Simulation summary

Formula	Case	Method	Remark	Result
amorphous SiO2 with 4.1×10¹⁴ OH/cm²	reaction O-[C2H6ClSi]* + MoO2Cl2 → O-MoOCl2(O[C2H6ClSi])* at a full inhibitor layer of dichlorodimethylsilane (bound by SiMe2Cl2 + H* → SiC2H6Cl* + HCl; 2.8 per nm²), 1.45 nm² periodic slab, gas held at 10 Pa	transition-state theory on HSE06-D3(BJ)//r2SCAN+rVV10	not checked against measurements; one patch of a glass that a learned potential made; the product can fall back, so it assumes a further step that takes 1 s; the slab has a lower form; with estimated vibrations	log10 of the site-normalised net rate (s⁻¹) at 250 °C, parallel reactions not considered -12.4; log10 of the site-normalised net rate (s⁻¹) at 400 °C, parallel reactions not considered -10.8; log10 of the site-normalised net rate (s⁻¹) at 550 °C, parallel reactions not considered -11.3
InGaZnO4 in the amorphous phase	O atom (bonded to 3 In and 1 Zn; 3.63 Å from the defect) at an O vacancy (charge +2; the missing O was bonded to 1 Ga and 3 Zn; nearest metals Zn at 2.1 Å, Zn at 2.6 Å, Zn at 2.7 Å, Ga at 2.9 Å and In at 3.5 Å)	HSE06 on r2SCAN geometries	such values missed their lab check; a learned potential made the glass	C_Q (e²qQ/h) of ¹⁷O -3.45 MHz